Calculated properties

monoclinic Pb5HgTe6 [C2/m, #12], S substituting for Te (site 1 of 2), on 1 of 24 sublattice sites
functional: PET-MAD-S 1.6 (machine-learned potential)
substitutional energy: -0.17 eV

orthorhombic W3MoSe6Te2 [Pmm2, #25], Sb substituting for Te, on 1 of 4 sublattice sites
functional: optB88-vdW
substitutional energy: 1.24 eV

tetragonal Pt3Al [P4/mbm, #127], Ag substituting for Pt (site 2 of 3), on 1 of 24 sublattice sites
functional: HSE06 hybrid DFT
substitutional energy: 0.77 eV

hexagonal WPt3 [P6_3/mmc, #194], Mo substituting for W, on 1 of 6 sublattice sites
functional: r2SCAN+SOC
remark: doubtful: it includes the strain energy of another functional's geometry
substitutional energy: -0.20 eV

Hf2TlC [P63/mmc], B substituting for C, 1 in 8
functional: HSE06 hybrid DFT
remark: doubtful: it includes the strain energy of another functional's geometry
substitutional energy: 1.03 eV

triclinic Hg2Mo2O7 [P-1, #2], Ta substituting for Mo (site 1 of 2), on 1 of 8 sublattice sites
functional: HSE06 hybrid DFT
substitutional energy: -0.78 eV

orthorhombic BaCu2P2 [Cmme, #67], As substituting for P (4-fold site), on 1 of 12 sublattice sites
functional: PET-OMat-S (machine-learned potential)
substitutional energy: 0.00 eV

tetragonal MnSe [P4/nmm, #129], Sb substituting for Mn, on 1 of 16 sublattice sites
functional: DFT-LDA
remark: doubtful: it includes the strain energy of another functional's geometry
substitutional energy: 2.43 eV

trigonal TaNbMoP3 [P3m1, #156], Te substituting for P (next to 3 Nb and 3 Ta), on 1 of 12 sublattice sites
functional: PET-OMAD-S (machine-learned potential)
substitutional energy: 2.60 eV

Ti3C2Si MAX phase, Ge substituting for C, on 1 of 16 sublattice sites
functional: PET-MAD-S 1.6 (machine-learned potential)
substitutional energy: 3.65 eV

tetragonal TiRu4Al3 [I4/mmm, #139], Pt substituting for Ru, on 1 of 16 sublattice sites
functional: DFT (PBEsol)
substitutional energy: -1.32 eV

monoclinic Cs2GeSb2 [C2/c, #15], In substituting for Ge, on 1 of 6 sublattice sites
functional: r2SCAN meta-GGA
substitutional energy: -0.09 eV